Simulation summary

compound; space group; case; theory; remark; result
Ti3HfO8; C222; vanadium replacing titanium (site 1 of 2), 1 of 9 replaced; HSE; -; "calculated energy gap between occupied and unoccupied states 2.765 eV; total spin moment m_s of the cell 1 Bohr magnetons; maximum atom-resolved spin moment 0.787 Bohr magnetons"
NbHf3C4; R-3m; -; GGA-PBE; -; density of states N(E) averaged over approximately E_F ± 0.4 eV 0.232 states/eV per atom
WN; P63mc; (10-10) surface, 10.0 Å film; GGA-PBEsol; -; density of states N(E) averaged over approximately E_F ± 0.4 eV 0.603 states/eV per atom
In3AlP2AsSb; Pmm2; -; GGA-PBEsol; doubtful: the gap is so narrow that the bands may be inverted; electron band mass 0.04 mₑ